Mg3WO6 (R-3), holes by r²SCAN with spin–orbit coupling (remark: The holes are so heavy that they may hop rather than move in bands, which the calculation assumes) => Seebeck coefficient at 300 K and a carrier concentration of 1e+18 cm⁻³ 783 uV/K, Seebeck coefficient at 300 K and a carrier concentration of 1e+19 cm⁻³ 585 uV/K, Seebeck coefficient at 300 K and a carrier concentration of 1e+20 cm⁻³ 386 uV/K, Seebeck coefficient at 300 K and a carrier concentration of 1e+21 cm⁻³ 181 uV/K
Sr2Bi2O5 (Pnma), holes by r²SCAN with spin–orbit coupling => Seebeck coefficient at 300 K and a carrier concentration of 1e+18 cm⁻³ 643 uV/K, Seebeck coefficient at 300 K and a carrier concentration of 1e+19 cm⁻³ 445 uV/K, Seebeck coefficient at 300 K and a carrier concentration of 1e+20 cm⁻³ 248 uV/K, Seebeck coefficient at 300 K and a carrier concentration of 1e+21 cm⁻³ 85 uV/K
PtSrO3 (Cmcm, #63), temp. 600 K by r2SCAN meta-GGA => median group velocity of heat-carrying phonons along the direction of highest thermal conductivity 2.5 km s⁻¹, median phonon scattering time for heat-carrying modes in the direction of best heat conduction 6.3 ps
In2AsP (P-4m2) by HSE06 with spin–orbit coupling => intrinsic a-axis conductivity per unit relaxation time (σa/τ) at T = 600 K 0.0012 ×10¹⁸ per Ω m s, intrinsic a-axis conductivity per unit relaxation time (σa/τ) at T = 900 K 0.031 ×10¹⁸ per Ω m s, intrinsic electrical conductivity in the c direction divided by the relaxation time at 600 K 0.0012 ×10¹⁸ per Ω m s, intrinsic electrical conductivity in the c direction divided by the relaxation time at 900 K 0.031 ×10¹⁸ per Ω m s